Calculated properties

According to MACE-MPA-0 (machine-learned potential), the (101) surface of Hf4CuP (P4/mcc) (8.1 Å film) has a surface energy σ of 1.69 J/m².
At the DFT-r2SCAN level, the (11-20) surface of AuAg3In (R3m) (8.9 Å film) shows a surface energy σ of 0.76 J/m².
According to DFT-r2SCAN, the (0001) surface of Sc4Pd2Ag (R-3m) (22.2 Å film) has a surface energy σ of 1.08 J/m².
According to DFT-r2SCAN, the Rb2MgCdF6 (1 1 0) surface (Fm-3m, #225) (11.9 Å thin film) has a surface energy σ of 0.93 J/m².
At the DFT-r2SCAN level, the Ta2NbMo3 (1 1 0) surface (P4/mmm, #123) (4.5 Å thin film) shows a surface energy σ of 2.87 J/m².
According to optPBE-vdW, the (001) surface of YNi2Zn4 (P42/mnm) (6.0 Å film) (remark: doubtful: it includes the strain energy of another functional's geometry) has a surface energy σ of 1.36 J/m².
At the HSEsol level, the Sc5Co4Ga (1 1 0) surface (P4/mmm, #123) (4.4 Å thin film) (remark: doubtful: it includes the strain energy of another functional's geometry) shows a surface energy σ of 1.84 J/m².
At the SG4 level, the Ca2Ni2Ga3 (1 0 0) surface (C2/m, #12) (4.5 Å thin film) (remark: doubtful: it includes the strain energy of another functional's geometry) shows a surface energy σ of 1.04 J/m².
According to MACE-MPA-0 (machine-learned potential), the CuPtSb (1 1 0) surface (Cmce, #64) (9.8 Å thin film) has a surface energy σ of 0.86 J/m².
At the DFT-PBEsol level, the FePd3Cu (1 0 0) surface (Cmcm, #63) (3.9 Å thin film) shows a surface energy σ of 1.98 J/m².
According to DFT-r2SCAN, the Ir6CoGa5 (0 0 1) surface (Immm, #71) (12.7 Å thin film) (remark: doubtful: it includes the strain energy of another functional's geometry) has a surface energy σ of 1.54 J/m².
At the EAM (force field) level, the PtAg (0 1 0) surface (Pmmn, #59) (4.7 Å thin film) shows a surface energy σ of 1.62 J/m².
At the mBEEF level, the (0 0 1) surface of CdGeO3 (cadmium metagermanate) (C2/c, #15) (5.3 Å thin film) (remark: doubtful: it includes the strain energy of another functional's geometry) shows a surface energy σ of 0.72 J/m².
At the DFT-PBEsol level, the ordered CdS0.2Te0.8 (1 0 0) surface (I-4m2, #119) (6.8 Å thin film) shows a surface energy σ of 0.31 J/m².
According to DFT-HSE06, the CaPtSi (0 0 1) surface (P213, #198) (12.6 Å thin film) (remark: doubtful: it includes the strain energy of another functional's geometry) has a surface energy σ of 1.36 J/m².
At the DFT-HSE06 level, the AuAg4 (1 1 0) surface (I4/mmm, #139) (6.1 Å thin film) (remark: doubtful: it includes the strain energy of another functional's geometry) shows a surface energy σ of 0.87 J/m².
According to DFT-r2SCAN, the Ti2Nb3N5 (0 1 0) surface (C2/m, #12) (8.6 Å thin film) has a surface energy σ of 1.30 J/m².
According to DFT-r2SCAN, the CaAlSi (1 0 0) surface (I41md, #109) (12.6 Å thin film) has a surface energy σ of 0.98 J/m².
At the DFT-r2SCAN level, the Al2GaPAs2 (0 1 0) surface (Imm2, #44) (17.8 Å thin film) shows a surface energy σ of 0.89 J/m².
According to DFT-HSE06, the CoNi (10-11) surface (P-3m1, #164) (4.1 Å thin film) (remark: doubtful: it includes the strain energy of another functional's geometry) has a surface energy σ of 2.06 J/m².
According to DFT-r2SCAN, the LuFe2Si2 (1 0 0) surface (I4/mmm, #139) (3.9 Å thin film) (remark: doubtful) has a surface energy σ of 1.91 J/m².
According to DFT-r2SCAN, the SrIr2CuGa4 (11-20) surface (R-3m, #166) (10.6 Å thin film) has a surface energy σ of 1.07 J/m².
According to DFT-HSE06, the Ti2TaSi6 (0 0 1) surface (C222, #21) (13.1 Å thin film) (remark: doubtful: it includes the strain energy of another functional's geometry) has a surface energy σ of 2.27 J/m².
At the vdW-DF3-opt1 level, the (001) surface of CsAgTeS3 (P21/c) (12.2 Å film) (remark: doubtful: it includes the strain energy of another functional's geometry) shows a surface energy σ of 0.61 J/m².